DFT results

[HSE06] c-diindium trioxide, substitutional iridium impurity at the indium site (IrIn), charge +2, spin 1, on the In site with 6 O at a mean 2.18 Å, about Ci symmetry, nucleus: O with 4 In at 2.10 to 2.28 Å, 4.01 Å from the atom with the most spin, mean of 2 alike: isotropic ¹⁷O hyperfine coupling a = -3.62 MHz, axial ¹⁷O hyperfine coupling b (A∥ = a + 2b) = -1.25 MHz, quadrupole coupling eQVzz/h of ¹⁷O = -1.56 MHz, field-gradient asymmetry η = 0.26, net spin on the atom (in its Voronoi cell) = 0.026 electrons, net s spin on the atom (in its PAW sphere) = 0.001 electrons
[RPBE on r2SCAN geometries] Ti5Si3 (P63/mcm), Nb on Ti's site, the lowest of the inequivalent sites, rich limits set by the pure elements or spontaneous vacancies, ignoring other compounds (remark: not checked against measurements): solution energy (Ti-rich, Nb from bulk Nb) = 0.22 eV, solution energy (Si-rich, Nb from bulk Nb) = -0.98 eV
[r2SCAN + Kubo-Greenwood on PBEsol geometries] copper (Fm-3m), random distribution of Ge on the Cu sublattice, 12.0 per 100 lattice sites, atoms at rest, averaged over directions: residual resistivity = 28.5 μΩ cm, residual resistivity per defect concentration = 2.4 μΩ cm per % of sites
[PBEsol on rescaled r2SCAN geometries] TiTaN2 (titanium tantalum nitride) (I41/amd), fluorine at an interstitial site (F_i), under 1 bar each of HF and H2, if no compound forms (remark: not checked against measurements; the real crystal is probably full of vacancies, unlike this ideal one): log10 of the solubility in F atoms per host atom (100 °C) = -70.7, log10 of the solubility in F atoms per host atom (400 °C) = -41.1, log10 of the solubility in F atoms per host atom (800 °C) = -27.3
[r2SCAN+rVV10] single Rh atom on bare low-quartz SiO2(0001) whose surface is closed by siloxane bridges (remark: this method missed its lab check on barriers; the search for paths was incomplete; the adatom is metastable, as it's lower once it enters or rearranges the surface; it may sink or react before it hops; a lower route may have been missed; assumes that the spin changes freely along the path; functionals disagree on its spin): hopping diffusion barrier in the easiest direction = 0.200 eV, hopping diffusion barrier in the second easiest direction = 0.209 eV
[r²SCAN] hafnium(IV) oxide (Pca21), titanium-silicon pair (TiHf–SiHf), in its lowest form at each charge (remark: not checked against measurements): relaxation volume (charge -1, Fermi level at the valence band top) = -4.5 Å³, relaxation volume (charge -1, Fermi level at the conduction band bottom) = -6.3 Å³
[DD-r2SCAN] beta-trisilicon tetranitride (P63/m), titanium-magnesium pair (TiSi–MgSi), in its lowest form at each charge (remark: not checked against measurements): relaxation volume (charge 0) = 13.2 Å³, slope of the formation energy with tensile biaxial strain in the (001) plane (charge 0) = -514 meV/%, slope of the formation energy with tensile strain under uniaxial stress along [100] (charge 0, minimum over orientations) = -251 meV/%, slope of the formation energy with tensile strain under uniaxial stress along [100] (charge 0, maximum over orientations) = -91 meV/%
[LAK with a full core hole on r2SCAN geometries] amorphous In-Ga oxide (In:Ga = 3:1), O atom (of those within 4 Å) whose 1s level changes most at an O vacancy (charge +2) (remark: such values missed their lab check; a learned potential made the glass; some sites aren't minima in HSE06; some sites include a lasting rearrangement of the glass): shift of the onset of the O K-edge absorption (relative to the same atom without the defect, mean over 35 sites) = -0.18 eV, shift of the onset of the O K-edge absorption (relative to the same atom without the defect, lowest of 35 sites) = -0.80 eV, shift of the onset of the O K-edge absorption (relative to the same atom without the defect, highest of 35 sites) = 0.61 eV, scatter (1σ) of the shift of the onset of the O K-edge absorption (over 35 sites) = 0.33 eV, shift of the onset of the O K-edge absorption (relative to the same atom without the defect, mean over the 7 sites where it's bonded to 2 In and 1 Ga) = -0.30 eV, shift of the onset of the O K-edge absorption (relative to the same atom without the defect, mean over the 6 sites where it's bonded to 2 In and 2 Ga) = -0.02 eV